Simulation summary

compound, space group, method, result
chalcopyrite BeSiAs2, I-42d, r2SCAN meta-GGA, mean vibrational wavenumber of the Be sublattice 489 cm⁻¹; mean vibrational wavenumber of the Si sublattice 354 cm⁻¹; mean vibrational wavenumber of the As sublattice 186 cm⁻¹
BaP15, P-1, r2SCAN+rVV10, mean vibrational wavenumber of the Ba sublattice 79 cm⁻¹; mean vibrational wavenumber of the P sublattice 277 cm⁻¹
rhombohedral ordered Hg0.2Cd0.8S, R3m, r2SCAN+rVV10, mean vibrational wavenumber of the Hg sublattice 56 cm⁻¹; mean vibrational wavenumber of the Cd sublattice 99 cm⁻¹; mean vibrational wavenumber of the S sublattice 247 cm⁻¹
hexagonal Mn3Sn, P63/mmc, r2SCAN meta-GGA, mean vibrational wavenumber of the Mn sublattice 162 cm⁻¹; mean vibrational wavenumber of the Sn sublattice 126 cm⁻¹
triclinic AgCoF6, P-1, r2SCAN+U+rVV10, mean vibrational wavenumber of the Ag sublattice 201 cm⁻¹; mean vibrational wavenumber of the Co sublattice 262 cm⁻¹; mean vibrational wavenumber of the F sublattice 301 cm⁻¹
Bi2O(PO4), C2/c, r2SCAN meta-GGA, mean vibrational wavenumber of the Bi sublattice 100 cm⁻¹; mean vibrational wavenumber of the P sublattice 622 cm⁻¹; mean vibrational wavenumber of the O sublattice 443 cm⁻¹
tetragonal Mg4As2O, I4/mmm, r2SCAN meta-GGA, mean vibrational wavenumber of the Mg sublattice 234 cm⁻¹; mean vibrational wavenumber of the As sublattice 150 cm⁻¹; mean vibrational wavenumber of the O sublattice 375 cm⁻¹
orthorhombic EuZrS3, Pnma, r2SCAN meta-GGA, mean vibrational wavenumber of the Eu sublattice 80 cm⁻¹; mean vibrational wavenumber of the Zr sublattice 154 cm⁻¹; mean vibrational wavenumber of the S sublattice 223 cm⁻¹
monoclinic Ba4Mg(CN2)4F2, P21/c, r2SCAN meta-GGA, mean vibrational wavenumber of the Ba sublattice 98 cm⁻¹; mean vibrational wavenumber of the Mg sublattice 276 cm⁻¹; mean vibrational wavenumber of the C sublattice 865 cm⁻¹; mean vibrational wavenumber of the N sublattice 535 cm⁻¹; mean vibrational wavenumber of the F sublattice 228 cm⁻¹
hexagonal SrAl12O19, P63mc, r2SCAN meta-GGA, mean vibrational wavenumber of the Sr sublattice 133 cm⁻¹; mean vibrational wavenumber of the Al sublattice 443 cm⁻¹; mean vibrational wavenumber of the O sublattice 527 cm⁻¹
orthorhombic GaBF4, Pnma, r2SCAN meta-GGA, mean vibrational wavenumber of the Ga sublattice 66 cm⁻¹; mean vibrational wavenumber of the B sublattice 890 cm⁻¹; mean vibrational wavenumber of the F sublattice 327 cm⁻¹
wurtzite-derived Mg2SbN3, Cmc21, r2SCAN meta-GGA, mean vibrational wavenumber of the Mg sublattice 323 cm⁻¹; mean vibrational wavenumber of the Sb sublattice 208 cm⁻¹; mean vibrational wavenumber of the N sublattice 525 cm⁻¹